First-principles data

| formula | space group | theory | remark | result |
|---|---|---|---|---|
| tetragonal Na3CrO4 | P-42m | DFT (r2SCAN) | the magnetic order is undecided | largest atomic magnetic moment 0.77 μ_B; saturation magnetisation μ_0M_s 0.10 T; energy of the lowest non-ferromagnetic order relative to the ferromagnetic state -4 meV per magnetic atom |
| orthorhombic Ti2Ir2Au2Al | Amm2 | DFT (r2SCAN) | the magnetic order is undecided | largest atomic magnetic moment 0.67 μ_B; saturation magnetisation μ_0M_s 0.00 T; magnitude of the spin polarisation P at the Fermi energy 0.00 %; energy of the lowest non-ferromagnetic order relative to the ferromagnetic state 0.0 meV per magnetic atom |
| orthorhombic In11CrW12O48 | Fmmm | r2SCAN+U | - | largest atomic magnetic moment 2.51 μ_B; saturation magnetisation μ_0M_s 0.20 T; energy of the lowest non-ferromagnetic order relative to the ferromagnetic state 2 meV per magnetic atom |
| monoclinic Sr13La2Cu2Pd2Ti6O35 | Cm | DFT (r2SCAN) | - | largest atomic magnetic moment 0.94 μ_B; saturation magnetisation μ_0M_s 0.00 T; energy of the lowest non-ferromagnetic order relative to the ferromagnetic state -92 meV per magnetic atom |
| monoclinic Ti9Ni7Ge8 | Pm | DFT (r2SCAN) | the magnetic order is undecided | largest atomic magnetic moment 0.19 μ_B; saturation magnetisation μ_0M_s 0.00 T; magnitude of the spin polarisation P at the Fermi energy 0.00 %; energy of the lowest non-ferromagnetic order relative to the ferromagnetic state -2 meV per magnetic atom |
| Mg4Fe7Cr(SO4)8F8 | P-1 | r2SCAN+U | - | largest atomic magnetic moment 3.50 μ_B; saturation magnetisation μ_0M_s 0.00 T; energy of the lowest non-ferromagnetic order relative to the ferromagnetic state -7 meV per magnetic atom |
| monoclinic SrCa14Eu(O2)16 | Cm | DFT (r2SCAN) | the magnetic order is undecided | largest atomic magnetic moment 6.62 μ_B; saturation magnetisation μ_0M_s 0.14 T; energy of the lowest non-ferromagnetic order relative to the ferromagnetic state 0.0 meV per magnetic atom |
| orthorhombic Na2PaBr6 | Pnnm | r2SCAN+rVV10 | the magnetic order is undecided | largest atomic magnetic moment 0.97 μ_B; saturation magnetisation μ_0M_s 0.04 T; energy of the lowest non-ferromagnetic order relative to the ferromagnetic state 0.0 meV per magnetic atom |
| rhombohedral CaFeHfSb2(PO4)6 | R3 | r2SCAN+U | the magnetic order is undecided | largest atomic magnetic moment 3.46 μ_B; saturation magnetisation μ_0M_s 0.10 T; energy of the lowest non-ferromagnetic order relative to the ferromagnetic state 0.0 meV per magnetic atom |
| Sr2Bi3FeO12 | C2/m | DFT (r2SCAN) | - | largest atomic magnetic moment 2.33 μ_B; saturation magnetisation μ_0M_s 0.00 T; energy of the lowest non-ferromagnetic order relative to the ferromagnetic state -15 meV per magnetic atom |
| monoclinic Y4V3SiO16 | Cm | r2SCAN+U | the magnetic order is undecided | largest atomic magnetic moment 0.19 μ_B; saturation magnetisation μ_0M_s 0.04 T; magnitude of the spin polarisation P at the Fermi energy 99 %; energy of the lowest non-ferromagnetic order relative to the ferromagnetic state 0.0 meV per magnetic atom |
| monoclinic Y6Ir2O | P21/c | DFT (r2SCAN) | the magnetic order is undecided | largest atomic magnetic moment 0.01 μ_B; saturation magnetisation μ_0M_s 0.02 T; magnitude of the spin polarisation P at the Fermi energy 2 % |